At the PBEsol level, the band of the antisymmetric deformation of CH3 bonded to N (mixed with the antisymmetric deformation of CH3 bonded to C; scissor of CH2 bonded to C and N; 10 modes per cell) at the reacting site after the step Hf(NEtMe)4 → Hf(NEtMe)3* + NEtMe* on clean silicon (100) surface with p(2×2) dimer buckling (cell area 1.2 nm²) (remark: not checked against measurements; the product may have lower forms) shows an I$_{IR}$ per cell (E ⊥ surface) of 13 km/mol. According to PBEsol, the band of the Mo-C stretch of C bonded to Mo and O (the lower in wavenumber of 2 such; one mode per cell) at the reacting site after the step Mo(CO)6 → Mo(CO)5* + CO on α-cristobalite SiO$_2$(101) surface with 4.9 single silanol groups per nm² (cell area 1.6 nm²) (remark: not checked against measurements; the product may have lower forms) has an I$_{IR}$ per cell (E ⊥ surface) of 0.8 km/mol.